With DD-RSH-CAM, we obtain for interstitial Ta in GaAl7N8 (Cm) (an ordered alloy) a dNN(Ta–N) at q = +5 of 1.96 Å, a dNN(Ta–N) at q = +3 of 2.08 Å, a dNN(Ta–N) at q = +2 of 2.19 Å, a dNN(Ta–N) at q = +1 of 2.20 Å, a dNN(Ta–N) at q = 0 of 2.02 Å and a dNN(Ta–N) at q = -1 of 2.07 Å.
Calculations on the reaction Si-O + HCl → Si-Cl + H-O of one molecule with one Si-O bond in carbon-doped oxide (SiCOH) with one CH3 for every three Si (amorphous Si₃₀C₁₀O₅₅H₃₀ model) (mean of representative bonds, n = 3) with r²SCAN on r²SCAN+rVV10 geometries (remark: barely checked against measurements; the glass is a bond-switching model; probably about 0.2 eV too low, to judge by coupled cluster on molecules; at some sites a higher saddle may lie on the way) yield a TS energy (relative to the isolated molecule and bare glass) of 1.71 eV and an activation energy relative to the molecule's lowest-energy state next to the bond of 1.57 eV.
With HSE06, we obtain for S on Si's site next to Sn on Si's site in diamond cubic Si (Fd-3m) (net spin 1 μB at charge +1 and 0 μB at charge 0) (remark: such values missed their lab check) a relaxation energy in charge state +1, from the equilibrium geometry of charge state 0 of 0.02 eV, an electron–phonon coupling strength (Huang–Rhys factor) in charge state +1, from the geometry of charge state 0 of 0.57, an effective mode energy in charge state +1, one-dimensional +1/0 configuration coordinate of 31 meV, a relaxation energy in charge state 0, from the equilibrium geometry of charge state +1 of 0.02 eV, an electron–phonon coupling strength (Huang–Rhys factor) in charge state 0, from the geometry of charge state +1 of 0.56 and an effective mode energy in charge state 0, one-dimensional +1/0 configuration coordinate of 30 meV.
With ωB97M-V/SMD//B3LYP-D4 with 12 explicit outer waters and a learned potential's vibrations, we obtain for the aqueous conversion of [Ta(C4H5NO4)(OH)3] (octahedral, singlet, ligand bound by 1 amine N and 2 carboxyl O) to [Ta(C4H6NO4)(OH)4(H2O)] (octahedral, singlet, ligand bound by 1 carboxyl O, protonated at amine N) (balanced by liquid water; ligand, in any protonation state: L-aspartate) (remark: not checked against measurements; unsure by about 10 kJ/mol) a standard free energy change ΔG° at 25 °C of 4.0 kJ mol⁻¹.
Calculations on the gas-phase reaction BH2I → BI + H2 with PBE0-D3(BJ) (remark: not checked against measurements) yield a ΔH_298K of reaction of 304.1 kJ mol⁻¹ and an entropy change of the reaction at 298 K and 1 bar of 110 J/(mol K).
With HSE06 on r²SCAN geometries, we obtain for an O atom (bonded to 2 In and 1 Zn; to 2 In, 1 Ga and 1 Zn without the defect; 3.57 Å from the defect) at interstitial H (charge +1; as a hydroxyl; nearest metals Ga at 2.4 Å, Zn at 2.4 Å, In at 3.1 Å, Ga at 3.3 Å and Ga at 3.3 Å) in a-InGaZnO₄ at a low density of 5.24 g/cm³ (remark: such values missed their lab check; a learned potential made the glass) a ¹⁷O quadrupolar coupling constant C_Q of 5.30 MHz.
Calculations on one W atom on unsupported monolayer h-BN with a four-atom pore (one N and its three neighbours missing) (transition-state structure for through-plane migration across the sheet) with r²SCAN+rVV10 yield an E_def(sheet) of 2.82 eV.
With r²SCAN with spin–orbit coupling, we obtain for ScCu₂Si₂ (I4/mmm, tetragonal) (remark: not checked against measurements) an a-axis ρ₀λ figure of merit in the constant-mean-free-path approximation of 18.4 ×10⁻¹⁶ Ω m², a c-axis ρ₀λ figure of merit in the constant-mean-free-path approximation of 18.5 ×10⁻¹⁶ Ω m² and a direction-averaged ρ₀λ product (constant mean free path approximation) of 18.4 ×10⁻¹⁶ Ω m².
With LDA, we obtain for perovskite SrHfO₃ with 1 Al_Hf and 1 Nb_Hf substitutions in 8 formula units (lowest arrangement found, stress-free, space group P-1, pseudocubic axes a ≤ b ≤ c, single domain at 0 K and fixed strain) (remark: the same calculation in r2SCAN+rVV10 missed its lab check) a min. principal dielectric constant (static) of 28.9, a principal static dielectric constant ε2 (ε1 ≤ ε2 ≤ ε3) of 29.4 and a largest principal zero-frequency dielectric constant of 58.5.
With PBEsol, we obtain for the band of the O-H stretch of hydrogen-bonded OH bonded to Si (one mode per cell) at the reacting site before the step O-H* + O-Hf(NEtMe)3* → (O)2Hf(NEtMe)2* + HNEtMe (earlier: Hf(NEtMe)4 binds at O-H and loses NEtMe as HNEtMe) on amorphous SiO2 with 4.1 OH per nm² (1.5 nm² cell) (remark: such values missed their lab check in r2SCAN+rVV10; one small patch, and a learned potential made the glass) a vibrational frequency in the harmonic approximation of 2784 cm⁻¹.
With PBE0-D3(BJ)//ωB97X-D3(BJ), we obtain for dissociative electron capture by Ti(OH) to form Ti + OH⁻ in the gas phase (remark: not checked against measurements; a ground state's spin is unsure) a 0 K thermochemical threshold energy of 3.12 eV.
With rev-vdW-DF2//r²SCAN+rVV10, we obtain for F2 adsorbed on fluorinated monoclinic HfO2(001), with 7.6 bridging F per nm² (coverage 0.95 per nm², intact) (remark: not checked against measurements; one of several forms of this termination; the surface is metastable, as it has a lower form; at best metastable, as a reacted form is lower in r2SCAN+rVV10) an electronic adsorption energy ΔE_ads, exothermic negative of -0.19 eV.